Computed values

At the LDA+U level, tetragonal TiHfO4 in I-4m2 (+1% biaxial strain in the (001) plane) shows an E_strained − E_unstrained of 2.408 meV atom⁻¹ and an average in-plane stress (tensile positive) of 3.166 GPa.
According to MACE-MPA-0 (machine-learned potential), monoclinic SnSi5Ge6 in Cm (+0.5% uniaxial strain along [010]) has an E_strained − E_unstrained of 0.162 meV atom⁻¹ and an axial stress under uniaxial loading (tensile positive) of 0.459 GPa.
According to WC, trigonal AlGaPSb in P3m1 (+3.38% shear strain between [1-100] and [0001]) has an E_strained − E_unstrained of 2.389 meV atom⁻¹ and a τ of 0.920 GPa.
At the MACE-MPA-0 (machine-learned potential) level, NiPt in R-3m (+2.4% uniaxial strain along [0001], other dimensions held) shows an E_strained − E_unstrained of 8.082 meV atom⁻¹ and an axial stress under uniaxial loading (tensile positive) of 7.587 GPa.